Y4Au3Zn (110) (P4/mmm), d_slab = 12.6 Å; hybrid DFT (HSE06) (remark: doubtful: it includes the strain energy of another functional's geometry); specific surface energy: 1.08 J/m^2
KTl (11-20) (P63/mmc), d_slab = 10.7 Å; DFT (LDA) (remark: doubtful: it includes the strain energy of another functional's geometry); specific surface energy: 0.35 J/m^2